Calculated properties

[r²SCAN+rVV10 on rev-vdW-DF2 geometries] adsorbate-free Cu(111) surface, ordered monolayer of the thiol C10H5F17S (R-SH → RS* + ½ H2, R = 1H,1H,2H,2H-perfluorodecyl), molecules packed at 2.6 per nm², 1 to a cell (remark: not checked against measurements): φ (uncoated substrate) = 4.97 eV